Simulation summary

Q: What does a dielectric-dependent hybrid + SOC give for a CaZrO3/Sr0.5Pb0.5Sn0.5Ti0.5O3 heterostructure, strained to CaZrO3 (001)?
A: The hole barrier from the first layer into the second is -1.134 eV, the computed first layer's gap is 6.155 eV and the computed second layer's gap is 3.810 eV.

Q: What does HSE06 + SOC give for an In0.0625Al0.875Ga0.0625N/AlN heterostructure, strained to AlN (0001) (remark: this method failed a lab check: barrier for holes)?
A: The hole barrier from the first layer into the second is 0.236 eV.

Q: What does a dielectric-dependent hybrid + SOC give for a β-Ga1.75Al0.25O3/β-Ga2O3 heterostructure, strained to β-Ga1.75Al0.25O3 (−201) (remark: this method failed a lab check: barrier for holes)?
A: The hole barrier from the first layer into the second is 0.004 eV.

Task: estimate the a dielectric-dependent hybrid + SOC result for Sr0.5Pb0.5SnO3/LaScO3 on LaScO3(001).
Answer: hole barrier from the first layer into the second 0.461 eV, computed first layer's gap 3.302 eV and computed second layer's gap 6.168 eV

Q: What does a dielectric-dependent hybrid + SOC give for a BaZrO3/BaSnO3 heterostructure, strained to BaSnO3 (001)?
A: The hole barrier from the first layer into the second is 0.110 eV, the computed first layer's gap is 5.264 eV and the computed second layer's gap is 3.031 eV.

Task: estimate the a dielectric-dependent hybrid + SOC result for a BaGe0.75Zr0.25O3/PbTi0.75Hf0.25O3 heterostructure, strained to BaGe0.75Zr0.25O3 (001).
Answer: hole barrier from the first layer into the second -1.088 eV, computed first layer's gap 3.768 eV and computed second layer's gap 2.500 eV

Q: What does a dielectric-dependent hybrid + SOC give for KNbO3/CaTiO3 on LaAl0.75Lu0.25O3(001)?
A: The hole barrier from the first layer into the second is -0.007 eV, the computed first layer's gap is 2.993 eV and the computed second layer's gap is 3.858 eV.

Task: estimate the a dielectric-dependent hybrid + SOC result for a Pb0.5Ca0.5TiO3/La0.5Y0.5Sc0.5In0.5O3 heterostructure, strained to KTaO3 (001).
Answer: hole barrier from the first layer into the second 1.322 eV, computed first layer's gap 2.352 eV and computed second layer's gap 6.422 eV

Q: What does a dielectric-dependent hybrid + SOC give for NaNbO3/LaScO3 on KNbO3(001)?
A: The hole barrier from the first layer into the second is 0.027 eV, the computed first layer's gap is 3.134 eV and the computed second layer's gap is 6.197 eV.

Q: What does a dielectric-dependent hybrid + SOC give for an Ag0.5K0.5TaO3/SrZrO3 heterostructure, strained to PrScO3 (001)?
A: The hole barrier from the first layer into the second is 0.665 eV, the computed first layer's gap is 3.562 eV and the computed second layer's gap is 5.876 eV.

Task: estimate the HSE06 + SOC result for a Mg0.8125Hg0.1875S/GaAs heterostructure, strained to GaAs (110).
Answer: hole barrier from the first layer into the second -1.916 eV, computed first layer's gap 3.206 eV and computed second layer's gap 1.304 eV

Task: estimate the a dielectric-dependent hybrid + SOC result for β-Ga2O3/β-AlIn0.25Ga0.75O3 on β-Ga2O3(−201) (remark: this method failed a lab check: barrier for holes).
Answer: hole barrier from the first layer into the second 0.039 eV

Q: What does a dielectric-dependent hybrid + SOC give for a BiScO3/BiLu0.5Al0.5O3 heterostructure, strained to BiLu0.5Al0.5O3 (001)?
A: The hole barrier from the first layer into the second is 0.249 eV, the computed first layer's gap is 3.555 eV and the computed second layer's gap is 3.542 eV.

Task: estimate the a dielectric-dependent hybrid + SOC result for KNb0.25Sb0.75O3/Y0.5Bi0.5ScO3 on KNb0.25Sb0.75O3(001).
Answer: hole barrier from the first layer into the second -1.471 eV, computed first layer's gap 3.201 eV and computed second layer's gap 4.197 eV

Q: What does HSE06 + SOC give for a MgTe0.6875S0.3125/GaSb heterostructure, strained to GaSb (110)?
A: The hole barrier from the first layer into the second is -1.669 eV, the computed first layer's gap is 2.735 eV and the computed second layer's gap is 0.593 eV.

Task: estimate the a dielectric-dependent hybrid + SOC result for a SrSn0.75Zr0.25O3/Y0.5La0.5ScO3 heterostructure, strained to SrSn0.75Zr0.25O3 (001).
Answer: hole barrier from the first layer into the second -0.634 eV, computed first layer's gap 5.327 eV and computed second layer's gap 6.161 eV

Q: What does a dielectric-dependent hybrid + SOC give for a LaScO3/La0.5Y0.5Al0.25Sc0.75O3 heterostructure, strained to NdScO3 (001)?
A: The hole barrier from the first layer into the second is -0.015 eV, the computed first layer's gap is 6.184 eV and the computed second layer's gap is 6.323 eV.

Q: What does a dielectric-dependent hybrid + SOC give for a β-AlGaO3/β-Al0.5In0.25Ga1.25O3 heterostructure, strained to β-AlGaO3 (010) (remark: this method failed a lab check: barrier for holes)?
A: The hole barrier from the first layer into the second is -0.185 eV.

Q: What does HSE06 + SOC give for an Al0.375Ga0.625As0.25Sb0.75/In0.25Al0.75As0.25Sb0.75 heterostructure, strained to InAs (001)?
A: The hole barrier from the first layer into the second is 0.163 eV and the computed second layer's gap is 1.460 eV.

Task: estimate the a dielectric-dependent hybrid + SOC result for K0.5Ag0.5TaO3/Ca0.5Pb0.5SnO3 on Ca0.5Pb0.5SnO3(001).
Answer: hole barrier from the first layer into the second -0.503 eV, computed first layer's gap 3.566 eV and computed second layer's gap 3.340 eV

Task: estimate the HSE06 + SOC result for a GaSb0.875As0.125/ZnTe heterostructure, strained to GaSb (110).
Answer: hole barrier from the first layer into the second 0.758 eV, computed first layer's gap 0.390 eV and computed second layer's gap 1.953 eV

Q: What does a dielectric-dependent hybrid + SOC give for La0.5Bi0.5AlO3/LaAl0.75Sc0.25O3 on NdGaO3(001)?
A: The hole barrier from the first layer into the second is 0.248 eV, the computed first layer's gap is 4.522 eV and the computed second layer's gap is 5.977 eV.

Q: What does a dielectric-dependent hybrid + SOC give for a Na0.5K0.5NbO3/Pb0.5Sr0.5SnO3 heterostructure, strained to Na0.5K0.5NbO3 (001)?
A: The hole barrier from the first layer into the second is -0.542 eV, the computed first layer's gap is 3.067 eV and the computed second layer's gap is 3.401 eV.

Task: estimate the a dielectric-dependent hybrid + SOC result for a Pb0.5Sr0.5HfO3/LaScO3 heterostructure, strained to LaScO3 (001).
Answer: hole barrier from the first layer into the second 0.801 eV, computed first layer's gap 4.179 eV and computed second layer's gap 6.168 eV